When a neutral V-on-Ir antisite in TiV2Ir [P42/mmc] (32-atom cell) is calculated with DFT-HSE06, the N(E) within ~0.4 eV of E_F is 0.623 states/eV per atom. When Ag7Ga2Zn2 [Imm2, no. 44] is calculated with DFT-HSE06, the calculated VBM–CBM gap is 0.00 eV. We ran TASK on Au4Ni [I4/m, no. 87] and found that its N(E) within ~0.2 eV of E_F is 0.436 states/eV per atom. We ran PET-OMAD-S (machine-learned potential) on Sc12Ga2AlZn [Imm2] and found that its isotropic shear modulus μ (Hill approximation) is 38.42 GPa, its Young's modulus E in the Hill approximation is 95.40 GPa, its highest Γ-point phonon frequency of the simulation cell is 260.7 cm^-1, its E_mix (ref. Sc6GaAl and Sc6GaZn, both P-6m2) is 0.166 meV/atom, its ν (Hill average) is 0.241 and its speed of sound (longitudinal, polycrystalline) is 5.369 km/s. We ran DFT-PBEsol on IrTa4 [I4/m, no. 87] and found that its mean atomic volume is 16.8 Å³ per atom. When In6SSe7 [C2/m, no. 12] (close pair) is calculated with HSE06+D3(BJ), the N(E) within ~0.4 eV of E_F is 0.149 states/eV per atom. When a (100)-oriented surface of Mo4TaTi [Cmmm, no. 65] (4.4 Å film) is calculated with DFT-r2SCAN, the surface energy is 2.89 J/m^2. When the (110) surface of Y4ZnAl [P4/mmm] (9.9 Å film) is calculated with DFT-PBEsol, the vacuum work function is 3.27 eV.